Simulation summary

According to evGW0 from PBE, RbSnF3 (P2_1/m) has a smallest direct gap from eigenvalue self-consistent GW0 of 6.45 eV.